Simulation summary

In7AgY8O24 (P-1) by r2SCANh => formation energy -2.68 eV/atom